MoP in P-6m2, freestanding 1.13 nm thick membrane with (11-20) surface orientation, made, thickness: 7 atomic layers, adsorbate: N (ordered, top side only), coverage: 5.6 atoms/nm² by RPBE on rescaled r2SCAN geometries (remark: not checked against measurements) => energy of adsorption per nitrogen atom from 1/2 N₂, negative when bound, neglecting zero-point vibrations -0.22 eV
NbAs in I4₁md, freestanding 2.95 nm thick membrane with (001) surface orientation, made, asymmetric slab of 20 atomic layers, ordered N adlayer (8.3 atoms/nm²) on the Nb-terminated top surface by RPBE on rescaled r2SCAN geometries (remark: not checked against measurements) => energy of adsorption per nitrogen atom from 1/2 N₂, negative when bound, neglecting zero-point vibrations -0.43 eV
MoSi₂ in I4/mmm, freestanding 1.19 nm thick membrane with (101) surface orientation, made, 12 atomic planes, both surfaces ending in Si 0.99 Å above the adjacent Mo plane as cut, ordered N overlayer adsorbed on the upper surface at a coverage of 7.4 atoms nm⁻² by RPBE on rescaled r2SCAN geometries (remark: not checked against measurements; partly reconstructed from the ideal cut) => energy of adsorption per nitrogen atom from 1/2 N₂, negative when bound, neglecting zero-point vibrations -0.08 eV